{"formula": "In9Mg2Sr", "sg": "P4/mmm", "case": "neutral missing indium atom (site 1 of 4), supercell size: 24 atoms", "xc": "HSE06 hybrid DFT", "electronic density of states near the Fermi level (within about 0.4 eV) [states/eV per atom]": 0.383}
{"formula": "ZnPt4Mg3", "sg": "C2/m", "case": "substitutional lead impurity at the magnesium site (next to 8 Pt and 4 Zn), 1-in-12 replacement", "xc": "DFT-LDA", "remark": "doubtful", "electronic density of states near the Fermi level (within about 0.4 eV) [states/eV per atom]": 0.249}
{"formula": "Ti6O", "sg": "C2/m", "case": "Pb substituting for Ti, 1 in 24", "xc": "optB88-vdW", "electronic density of states near the Fermi level (within about 0.4 eV) [states/eV per atom]": 1.001}
{"formula": "Al2Zn3Si3N8", "sg": "Pm", "xc": "GGA-PBEsol", "electronic density of states near the Fermi level (within about 0.4 eV) [states/eV per atom]": 0.129}